a mean-field microkinetic model on r2SCAN+rVV10//rev-vdW-DF2 (worse than guessing on published processes) predicts that thermal ALD of Mo on Mo(110) using CpMo(CO)3H followed by H2 (doses: 10 Pa for 2 s then 100 Pa for 10 s, with 5 s purges) (remark: this model missed its lab check; the model has no sink for the precursor's carbon, so any that stays limits growth; no growth of Mo, with solid C favoured; that may be false, as this functional puts deposition too far uphill) has a net number of Mo atoms deposited per unit area per cycle at 100 °C of 0.00 atoms/nm².

a mean-field microkinetic model on optB88-vdW//rev-vdW-DF2 (worse than guessing on published processes) gives thermal ALD of Mo3Si on Si-terminated Mo3Si(110) from Mo(CO)6, then SiH2I2 (doses: 10 Pa for 2 s then 100 Pa for 10 s, with 5 s purges) (remark: this model missed its lab check; growth from the precursor alone may be false; the model has no sink for the precursor's carbon, so any that stays limits growth; no growth of Mo3Si; that may be false, as this functional puts deposition too far uphill) a net number of Mo atoms deposited per unit area per cycle at 100 °C of 0.00 atoms/nm², a net number of Si atoms deposited per unit area per cycle at 100 °C of 0.00 atoms/nm², a net number of Mo atoms deposited per unit area per cycle at 200 °C of 0.0052 atoms/nm², a net number of Si atoms deposited per unit area per cycle at 200 °C of 0.010 atoms/nm², a net number of Mo atoms deposited per unit area per cycle at 300 °C of 0.018 atoms/nm² and a net number of Si atoms deposited per unit area per cycle at 300 °C of 0.035 atoms/nm².